r2SCAN ΔSCF on r2SCAN+rVV10 geometries run on bare Si(100), with buckled dimers (p(2×2)), surface Si atom (bonded to 3 Si, and to O of the adsorbate; 0.3 Å below the adsorbate-free surface's top heavy atom) beside the adsorbed product of the step MoO2Cl2 → MoO2Cl* + Cl*, coverage 0.85 per nm² (remark: its lab check passed, but had no case like this; the product may have lower forms; less sure, as electrons probably drifted into a level that the hole pulls down) finished: core-level Si 2p3/2 binding energy (from the vacuum level of the adsorbate-free surface, calibrated to one measured line) = 105.08 eV, core-level Si 2p3/2 binding-energy shift (relative to the substrate's own line) = 0.83 eV, final-state (screening) part of the Si 2p3/2 shift (relative to the substrate's own line) = 0.23 eV
PBEsol on r2SCAN+rVV10 geometries run on free-standing ZrO2 slab (parent phase: polar orthorhombic Pca21, orientation: (001), cation layers: 6), polar axis c, with 4 H2O taken up on each face and 1 × (H⁺ taken off on the positive face and H⁺ added on the negative face) per 27 Å² cell (remark: not checked against measurements) finished: surface energy (mean of both faces, relative to the crystal and free H2O at 0 K) = -1.1 J/m2, energy relative to the bulk monoclinic (P21/c) phase and free H2O at 0 K = -255.6 meV per cation, energy of the crystal that it was cut from relative to the bulk monoclinic (P21/c) phase = 52.3 meV per cation
DFT-r2SCAN run on Cu substituting for W at the (211) twin boundary in C11b WSi2, substituting for W 1.6 Å from the boundary plane, one solute atom per 0.85 nm² (remark: not checked against measurements) finished: segregation energy from a substitutional site in bulk WSi2 (negative if bound) = -1.02 eV
r2SCAN+rVV10 run on hydroxylated (-111) surface of monoclinic HfO2 with 2.3 terminal and 2.3 bridging OH groups per nm², Br atom (in Br3Hf; bonded to Hf, and to Hf of the surface; Br-Hf 2.66 Å, Br-surface Hf 2.87 Å) of the adsorbed product of the step O-H* + HfBr4 → O-HfBr3* + HBr, coverage 0.76 per nm² (remark: the product may have lower forms) finished: height above the adsorbate-free surface's top heavy atom = 1.1 Å
LAK on r2SCAN geometries run on amorphous In-Ga-Zn oxide (In:Ga:Zn = 2:2:1), Ga atom (bonded to 6 O; to 5 O without the defect; 3.65 Å from the defect) at interstitial H (charge -1; as H on metal; nearest metals Ga at 1.8 Å, In at 2.0 Å, In at 2.7 Å, In at 3.0 Å and Ga at 3.0 Å) (remark: such values missed their lab check; a learned potential made the glass; usually not the lowest form at this charge) finished: quadrupole coupling C_Q of ⁷¹Ga = -17.9 MHz
CCSD(T)//ωB97X-D3(BJ) run on gas-phase ion-pair formation e⁻ + AlH2Ph → AlHPh⁺ + H⁻ + e⁻ (remark: not checked against measurements) finished: thermochemical threshold energy at 0 K = 9.40 eV
RPBE//rev-vdW-DF2 run on CH2CH on Al-terminated Al3Ta(110) (remark: the same calculation in rev-vdW-DF2 missed its lab check) finished: formation energy (against CH4(g) and H2(g)) = 2.72 eV
ωB97M-V//ωB97X-D3(BJ) run on reaction CoCl2(NH3)⁺(g) → CoCl2(g) + NH3⁺(g) (remark: not checked against measurements) finished: dissociation energy at 0 K = 1.83 eV
ωB97M-V//ωB97X-D3(BJ) run on gaseous CoCp(CNMe)⁺, quartet, cation of: (cyclopentadienyl)(methyl isocyanide)cobalt (remark: the doublet is spin-contaminated, so the true gap may differ much) finished: electronic energy of the doublet relative to the quartet = 0.39 eV
r2SCAN ΔSCF run on amorphous HfO2 sandwiched between TiN(001) electrodes, O atom (bonded to 2 Hf at 1.91 to 2.03 Å with an angle of 126°; 4.3 Å into the amorphous HfO2 from the electrode's outer plane) in a stack (remark: atoms' shifts narrowly missed their lab check; one small model of the interface; the stack has a lower, rebuilt form; the oxide's binding energies are probably too high) finished: core-level O 1s binding energy (from the Fermi level, calibrated to one measured line) = 530.74 eV
transition-state theory on optB88-vdW//r2SCAN+rVV10 run on a-SiO2 with a surface OH coverage of 4.1 per nm², reaction GeH4 → GeH3* + H* (with the H going to the surface's O, opening one of the surface's Si-O bonds), 1.45 nm² cell, gas at 10 Pa (remark: r2SCAN+rVV10 missed its lab check on sticking probabilities; one patch of a glass that a learned potential made; the product can fall back, so it assumes a further step that takes 1 s; the reference surface relaxed to a lower form; the slab has a lower form; with estimated vibrations) finished: log10 of the net rate per site in s⁻¹, ignoring competing reactions (150 °C) = -22.9, log10 of the net rate per site in s⁻¹, ignoring competing reactions (250 °C) = -18.3, log10 of the net rate per site in s⁻¹, ignoring competing reactions (350 °C) = -16.5, log10 of the net rate per site in s⁻¹, ignoring competing reactions (450 °C) = -16.0
r2SCAN with spin–orbit coupling run on CaPd2Al3 [P6/mmm, hexagonal], r2SCAN structure finished: product ρλ of resistivity and mean free path (constant mean free path, along a) = 22.5 ×10⁻¹⁶ Ω m², product ρλ of resistivity and mean free path (constant mean free path, along c) = 12.9 ×10⁻¹⁶ Ω m², product ρλ of resistivity and mean free path (constant mean free path, from the conductivity's mean over directions) = 18.0 ×10⁻¹⁶ Ω m²
DFT-r2SCAN run on amorphous In-Ga oxide (In:Ga = 1:2), O atom (bonded to 3 Ga at 1.82 to 1.89 Å), defect-free, quenched sample 1 (remark: such values missed their lab check; a learned potential made the glass) finished: quadrupole coupling C_Q of ¹⁷O = 4.96 MHz, field-gradient asymmetry η = 0.37
r2SCAN+rVV10 on rescaled r2SCAN geometries run on HfN [Fm-3m], neutral N vacancy, removed N referred to the pure element (remark: not checked against measurements) finished: defect formation energy = 3.5 eV
RPBE on r2SCAN geometries run on Al3Sc [Pm-3m, cubic], Cu_Sc at the (111) SISF, with a shift of 1/3[-1-12] (remark: not checked against measurements; a lower structure may be missing) finished: segregation energy (on the site nearest the fault plane, negative if bound) = -0.380 eV
ωB97X-D3(BJ) run on gaseous Mo(O)H2, name: dihydridooxomolybdenum finished: Mo-O distance = 1.642 Å, Mo-H distance (center to ligand) = 1.743 Å, H-Mo-H angle = 125 degrees, smallest H-Mo-O angle = 117 degrees, largest H-Mo-O angle = 118 degrees